Simulation summary

Within DFT-HSE06, Y on Al's site next to a vacancy of Al in wurtzite AlN (P63mc) (charge 0, spin 3/2, about Cs symmetry, nucleus: Al with 4 N at 1.87 to 1.89 Å, 1.89 Å from the atom with the most spin, mean of 2 alike) is found to have a quadrupole coupling constant CQ(²⁷Al) of 4.09 MHz, an EFG asymmetry (Vxx − Vyy)/Vzz of 0.52, a spin density integrated over the atom's Voronoi cell of 0.003 electrons, a s-orbital spin population in the atom's PAW sphere of -0.003 electrons, a spin-up minus spin-down p occupation in the atom's PAW sphere of -0.004 electrons and a d contribution to the site's PAW-sphere spin magnetisation of 0.004 electrons.